Calculated properties

## TiS (space group No. 187)
DFT (r2SCAN) results
magnetic moment: 0.00 μB/atom

## ZnRuLu2 (space group No. 225)
DFT (r2SCAN) results
magnetic moment: 0.00 μB/atom

## WBiLaO6 (space group No. 7)
DFT (r2SCAN) results
magnetic moment: 0.00 μB/atom

## Cu2Al2Se3S (space group C2)
DFT (r2SCAN) results
magnetic moment: 0.00 μB/atom

## InCaSrN (space group No. 129)
r2SCAN+rVV10 results
magnetic moment: 0.00 μB/atom

## Cu2ZnSiSe4 (space group I-4)
DFT (r2SCAN) results
magnetic moment: 0.00 μB/atom

## CdPdMg (space group No. 129)
DFT (PBEsol) results
magnetic moment: 0.00 μB/atom

## Cs2AgYCl6 (space group Fm-3m)
r2SCAN+rVV10 results
magnetic moment: 0.00 μB/atom